Computed values

a substrate-free Hf0.5Zr0.5O2 film 6 cation layers thick, cut parallel to the (001) plane of the monoclinic P21/c crystal (alternating Hf/Zr planes, 2 extra O in peroxide form per face per 27 Å² cell) was studied in r²SCAN+rVV10 (remark: not checked against measurements), where its tensile (+) or compressive (−) surface stress along the cell's 5.11 Å axis equals -0.95 N/m, its surface stress perpendicular to the 5.11 Å cell edge (tensile positive) equals 2.62 N/m and its shear surface stress abs(f_12) (axis 1 along the 5.11 Å lattice vector) equals 2.41 N/m.
the Na + Os system (two neutral atoms in free space) (collision: head-on, energy: CM frame, electronic state: lowest found) was studied in scalar-relativistic CCSD(T) (remark: not checked against measurements; lacks spin-orbit coupling, which matters here), where its distance of closest approach at 1 eV equals 1.979 Å, its distance of closest approach at 3 eV equals 1.811 Å, its distance of closest approach at 10 eV equals 1.539 Å, its distance of closest approach at 30 eV equals 1.273 Å and its distance of closest approach at 100 eV equals 0.998 Å.
Within detailed balance with unit sticking on rev-vdW-DF2, CuCl on the Al-terminated (001) surface of θ-phase CuAl2 (remark: this method missed its lab check on binding energies; some starts fell apart, so it may be short-lived) is found to have a log10 of the desorption rate constant in s⁻¹ at 200 °C of -18.7, a log10 of the desorption rate constant in s⁻¹ at 300 °C of -12.7 and a log10 of the desorption rate constant in s⁻¹ at 400 °C of -8.5.
Within binary-encounter-Bethe (BEB) theory on Hartree-Fock orbitals with an ωB97M-V threshold, gaseous HfF3Cl (name: chlorotrifluorohafnium) (remark: not checked against measurements; Hartree-Fock's electronic state may differ from DFT's) is found to have a maximum total EI cross section of 8.72 Å² and an energy of the electron-impact ionisation cross-section maximum of 99 eV.
Within HISS, a palladium substitutional on silicon in quartz (silica) (P3221) (net magnetization 2 μB (q = 0), 1 μB (q = -1), metastable geometry for q = 0) (remark: a lower state was found; such values missed their lab check) is found to have a vertical photoluminescence energy for electron capture at charge 0 of 4.80 eV, an optical ionization energy (vertical) for electron detrapping from charge -1 of 6.96 eV, a vertical emission energy for radiative capture of a hole by the defect in charge state -1 of 2.02 eV and a vertical photoionisation energy for hole release from charge state 0 of 4.17 eV.
Within PBE0-D3(BJ) on r²SCAN+rVV10 geometries, one triplet O2 molecule in hydrogenated amorphous silicon carbide (SiC:H) with 42% H (modelled as Si40C44H60) (remark: not checked against measurements; the glass is a bond-switching model; the search can miss sites where the gas takes an electron or reacts; in some cells the gas is partly an ion, which semilocal DFT favours, or another electronic state may be lower) is found to have a median E_a for permeation (highest transition state on the easiest route through the glass vs. the free gas, n = 5 cells) of 1.67 eV and a diffusion energy barrier ΔE_diff (top of the easiest pathway through the glass, with the lowest-energy site as zero), median value for 5 cells of 1.51 eV.
Within DD-r²SCAN, a phosphorus substitutional on oxygen in cubic MgO (magnesium oxide) (Fm-3m) (total magnetic moment 0 μB for q = +3 and 1 μB for q = +2) (remark: it has rearranged away from the named sites; a lower electronic state was found; one charge is never the lowest (negative U); the carrier changes its orbital on the way; one vibration describes it poorly; such barriers missed their lab check, and real ones can be far lower) is found to have a Marcus activation energy for electron capture by the defect in charge state +3 of 0.25 eV, a classical barrier to hole trapping by the defect in charge state +2, from configuration-coordinate curves of 0.02 eV and an activation barrier for capture of a hole at charge +2, Marcus model of 0.01 eV.
Within harmonic transition-state theory on rev-vdW-DF2, CCC(a) → C2(a) + C(a), CoSi2(111), Si termination (remark: this method missed its lab check on barriers; the surface itself rearranges) is found to have a log10 k_f(200 °C) in s⁻¹ of 4.3, a log10 k_f(300 °C) in s⁻¹ of 5.9, a log10 k_f(400 °C) in s⁻¹ of 7.0 and a log10 of the reverse reaction rate per site in s⁻¹ at unit coverages and 300 °C of 10.1.
Within HSE06 on r²SCAN geometries, In2O3 (cubic, Ia-3) with a substitutional Ta content of 9.5×10²⁰/cm³ (3.12% of In lattice sites) (charge-neutral periodic doping, site bonded to 6 oxygen atoms, cell fixed to the undoped r2SCAN lattice, dopant site symmetry 2, no spin-orbit interaction) (remark: not checked against measurements; another form is close in energy, and other methods may prefer it) is found to have a mean energy of the lowest Ta d level in the conduction band (above the valence band edge) of 5.37 eV, a bottom of the lowest Ta d level in the conduction band (above the valence band edge) of 5.33 eV, a top of the lowest Ta d level in the conduction band (above the valence band edge) of 5.43 eV, a filling of the lowest Ta d level in the conduction band of 0.0 % and a share on Ta of the lowest Ta d level in the conduction band of 50 %.
A surface Al atom (bonded to 5 O; 1.6 Å below the adsorbate-free surface's top heavy atom) beside reacted MoF6 (split into F4Mo (on Al and O) and 2 × F (on Al)) on bare α-Al2O3(0001) (coverage 0.73 per nm²) was studied in r²SCAN ΔSCF on r²SCAN+rVV10 geometries (remark: its lab check passed, but had no case like this; other products may be lower), where its Al 2p3/2 binding energy shift relative to the substrate peak equals 0.78 eV, its initial-state term of ΔE_B(Al 2p3/2) relative to the substrate line equals 0.70 eV and its final-state relaxation term in BE(Al 2p3/2) − BE(substrate Al 2p3/2) equals 0.08 eV.
the aqueous conversion of [TaO(H3SiO4)(OH)3(H2O)]⁻ (distorted octahedral, singlet, ligand bound by 1 O, protonated at O ×3) to [Ta(H3SiO4)(OH)5]⁻ (octahedral, singlet, ligand bound by 1 O, protonated at O ×3) (balanced by liquid water; ligand, in any protonation state: silicate) was studied in r²SCAN-D4/SMD//B3LYP-D4 with no outer waters (remark: not checked against measurements), where its standard free energy change ΔG° at 25 °C equals -6.6 kJ/mol.
the aqueous equilibrium [Ce(SO4)(H2O)7]⁺ + SO4²⁻ ⇌ [Ce(SO4)2(H2O)6]⁻ + H2O (ligand, in any protonation state: sulfate) was studied in ωB97M-V/SMD//B3LYP-D4 with 12 explicit outer waters (remark: this method missed its lab check; the method's mean absolute error on like measurements is 1.8 log units), where its log10 of the association constant at 25 °C equals 4.3 and its Δ_rG⦵(25 °C) equals -24.8 kJ/mol.
Within scalar-relativistic LDA, the Co + Ba system (two neutral atoms in free space) (lowest state found, E(AB) − E(A) − E(B)) (remark: not checked against measurements) is found to have an interaction energy at a separation of 0.7 Å of 678.3 eV, an interaction energy at a separation of 0.8 Å of 401.3 eV, an interaction energy at a separation of 0.9 Å of 235.9 eV, an interaction energy at a separation of 1 Å of 139.2 eV, an interaction energy at a separation of 1.1 Å of 82.63 eV and an interaction energy at a separation of 1.2 Å of 48.93 eV.
Within rev-vdW-DF2, the CH2CHCHCO/Ru(0001) adsorption system is found to have a ΔE_ZPE,ads of 0.03 eV, a net Bader charge of the adsorbate of -0.76 e, a Δφ on adsorption at 1.02 nm² per adsorbate of -0.40 eV and an upper end of the adsorbate's harmonic vibrational spectrum of 3081 cm^-1.
the gas-phase reaction between TaF5 and SiCl3 yielding TaF4 and SiCl3F by abstraction was studied in PBE0-D3(BJ)//ωB97X-D3(BJ) (remark: the same calculation in ωB97M-V missed its lab check on transition metals' reaction enthalpies; strong spin-orbit coupling is left out), where its enthalpy change from reactants to products at 298 K equals -55.0 kJ/mol.
Within PBE0-D3(BJ)/SMD//B3LYP-D4, the aqueous oxidation of the Si-Si bond of Si(OSiH3)(SiH3)2-SiH3 (a cluster model of silicon under its native oxide) by H2O2 (stepwise oxidation mechanism, 3 additional explicit waters, etchant concentration 1 mol/L) (remark: this method missed its lab check; the change with temperature is unreliable) is found to have a per-bond log10 TST rate (rate in s⁻¹) for 1 M etchant at T = 80 °C of -2.7.
Within r²SCAN-D4//ωB97X-D3(BJ), the gas-phase reaction Hf(CH3O)3Cp + cyclo[NHSiH2NHSiH2] → Hf(NHSiH2NHSiH2(cyclo[CHCHCHCHCH]))(CH3O)3 (second reactant: a molecular model of a silazane ring of two Si; surface modeled: silicon nitride) (remark: not checked against measurements; another of the model's groups binds in the highest saddle, which may lie too low; a structure keeps a stray imaginary mode) is found to have an activation enthalpy at 298 K relative to the separated reactants on the singlet surface of 50.5 kJ/mol.
Within HSE06-D3(BJ) on r²SCAN+rVV10 geometries, a bilayer of H-MoSTe (S-Mo-Te from the bottom) on WSe2 midway between AbA BaB and AbA CbC stacking (bottom-up stacking notation, uppercase anions, strained into a commensurate 1×1 cell) (remark: not checked against measurements; sensitive to the layer spacing, which this method didn't relax) is found to have a total energy relative to the AbA BaB configuration of 28.34 meV per unit cell.
The reaction OH(surface) + 1/2 Cl2(g) → Cl(surface) + 1/2 O2(g) + 1/2 H2(g) on Si0.5Ge0.5(100), with OH on each dimer's Si and H on its Ge, on alternate sides of the row, after replacing 2.4 OH per nm² by Cl (1.23 nm² surface cell) was studied in RPBE//r²SCAN+rVV10 (remark: r2SCAN+rVV10 missed its lab check on metals; one random arrangement of the alloy), where its mean ΔE_rxn from zero up to this coverage equals 1.21 eV.
SiBr2Cl surface species on an MoSi2(112) slab (tetragonal, Si-terminated) was studied in rev-vdW-DF2 (remark: this method missed its lab check), where its formation energy w.r.t. HCl(g) + SiH4(g) + HBr(g) + H2(g) equals -3.56 eV.
Within transition-state theory on optB88-vdW//r²SCAN+rVV10, the reaction O-H* + HfCpCl3 → O-HfCl3* + CpH (HfCpCl3 = trichloro(cyclopentadienyl)hafnium) at a full inhibitor layer of (dimethylamino)trimethylsilane (bound by SiMe3(NMe2) + H* → SiC3H9* + C2H7N; 2.5 per nm²), less one molecule per cell, on amorphous HfO2 surface bearing 6.7 OH groups per nm² (1.19 nm² periodic slab, gas held at 10 Pa) (remark: not checked against measurements; one patch of a glass that a learned potential made; with estimated vibrations) is found to have a base-10 logarithm of the per-site net rate in s⁻¹ at 150 °C, assuming no competing reactions of 1.1, a base-10 logarithm of the per-site net rate in s⁻¹ at 250 °C, assuming no competing reactions of 0.8 and a base-10 logarithm of the per-site net rate in s⁻¹ at 350 °C, assuming no competing reactions of 0.2.
Within LAK ΔSCF on r²SCAN geometries, an O atom (of a hydroxyl; neighbours Ga at 1.91 Å (which has 5 O), Ga at 1.95 Å (5 O); H at 0.978 Å; 0.98 Å from the defect) at interstitial H (charge +1; as a hydroxyl; nearest metals Ga at 2.4 Å, In at 2.5 Å, Ga at 2.5 Å, In at 2.6 Å and In at 3.3 Å) in a-In-Ga-O (cation ratio In:Ga = 3:1) (remark: a learned potential made the glass; without the cell's charged background, about 0.2 eV higher per unit of positive charge) is found to have an O 1s core-level binding energy shift relative to the O average in the defect-free film of 1.68 eV.
vacant O site near the junction of SiO2 with the (110) surface of Si (depth 4.7 Å in a-SiO2 from interface 2, site with 2 Si bonds, Fermi level at the Si valence-band maximum, referenced to O2 molecules) was studied in HISS (remark: one site in one model; not checked against measurements), where its formation energy of the defect with charge q = +2 equals 7.09 eV, its formation energy of the defect with charge q = +1 equals 7.84 eV and its formation energy of the defect with charge q = 0 equals 5.50 eV.
Within RPBE//rev-vdW-DF2, the dissociation of adsorbed SiCl3F into adsorbed SiCl2F and adsorbed Cl on the Ru/Si-terminated (110) surface of CsCl-type RuSi (remark: DFT didn't follow the whole path; the reactant is unbound in this method, so this means little) is found to have a reaction barrier measured from the adsorbed reactant of 1.07 eV.
CH3CHO* dissociation to CH2CHO* + H* at the (111) surface of copper was studied in harmonic transition-state theory on optB88-vdW//rev-vdW-DF2 (remark: the same calculation in rev-vdW-DF2 missed its lab check on barriers), where its log10 k_f(200 °C) in s⁻¹ equals 2.0, its log10 k_f(300 °C) in s⁻¹ equals 3.6, its log10 k_f(400 °C) in s⁻¹ equals 4.8, its log10 of the reverse reaction rate per site in s⁻¹ at unit coverages and 300 °C equals 6.6 and its reactive sticking coefficient at 300 °C (log10) equals -8.9.
Within binary-encounter-Bethe (BEB) theory on Hartree-Fock orbitals with an ωB97M-V threshold, gaseous TiHCl (name: chlorohydridotitanium) (remark: not checked against measurements; Hartree-Fock's electronic state may differ from DFT's) is found to have a total EI cross section (70 eV) of 7.62 Å², a total EI cross section (100 eV) of 7.31 Å², a total EI cross section (200 eV) of 5.73 Å², a total EI cross section (500 eV) of 3.36 Å² and a total EI cross section (1000 eV) of 2.03 Å².
The (6 5 -1) face of cubic Nb (niobium) (Im-3m) (vicinal to (110), no surface reconstruction) was studied in GGA-PBEsol (remark: not checked against measurements), where its E_vac − E_F equals 4.4 eV.
a Si dangling bond (backed by two N and one O) near the interface of Si2N2O on Si(001) (3.5 Å into the amorphous Si2N2O from interface 1, total charge 0, reaction: Si-H + HF → Si-F + H2) was studied in HSE06 + transition-state theory with a kT/h prefactor (remark: one path at one site in one model; not checked against measurements), where its common logarithm of the forward rate coefficient in s⁻¹, with zero-point correction, at 125 °C equals -4.4 and its common logarithm of the forward rate coefficient in s⁻¹, with zero-point correction, at 400 °C equals 2.9.
Within RPBE, Si (Fd-3m) (in biaxial tension in (111), equal strains in the plane, free along its normal) is found to have an average biaxial true stress at 12% equibiaxial strain of 14.6 GPa, an average biaxial true stress at 14% equibiaxial strain of 15.4 GPa, an average biaxial true stress at 16% equibiaxial strain of 15.9 GPa, an average biaxial true stress at 18% equibiaxial strain of 16.0 GPa, an average biaxial true stress at 20% equibiaxial strain of 16.0 GPa and an average biaxial true stress at 22% equibiaxial strain of 15.8 GPa.
Within r²SCAN, an O atom (bonded to 2 In, 1 Ga and 1 Zn; 3.44 Å from the defect) at an O vacancy (charge +2; the missing O was bonded to 2 In and 1 Zn; nearest metals Zn at 2.0 Å, In at 2.4 Å, In at 2.6 Å, In at 3.1 Å and Zn at 3.1 Å) in amorphous indium gallium zinc oxide with an atomic ratio of In:Ga:Zn = 4:2:3 (remark: such values missed their lab check; a learned potential made the glass) is found to have a C_Q(¹⁷O) of -2.63 MHz and an electric-field-gradient (EFG) asymmetry η of 0.24.
gaseous TeO2⁻ (doublet, anion of: tellurium dioxide) was studied in ωB97X-D3(BJ), where its ZPE correction equals 0.118 eV.
The initial uptake of RuO4 after the inhibitor isopropanol (100 Pa; a full layer wherever it stays) on bare TiN(100) versus amorphous SiO2 with 4.1 OH per nm² (precursor at 10 Pa) was studied in transition-state theory on r²SCAN+rVV10 (no better than guessing on published processes) (remark: this method missed its lab check on sticking probabilities; first steps on ideal surfaces, not a film's selectivity; one patch of a glass that a learned potential made; the limits are for a further step that takes 1 s or no time; the slab has a lower form; this approach missed its lab check on selectivity; uptake on SiO2 is rough; uptake on TiN(100) is rough), where its lower bound on log10 of the TiN(100):SiO2 uptake-rate ratio at 150 °C equals 11.3, its lower bound on log10 of the TiN(100):SiO2 uptake-rate ratio at 250 °C equals 10.0, its lower bound on log10 of the TiN(100):SiO2 uptake-rate ratio at 350 °C equals 9.1, its upper bound of the log10 uptake-rate ratio of TiN(100) to SiO2 at 150 °C equals 23.4, its upper bound of the log10 uptake-rate ratio of TiN(100) to SiO2 at 250 °C equals 22.0 and its upper bound of the log10 uptake-rate ratio of TiN(100) to SiO2 at 350 °C equals 21.1.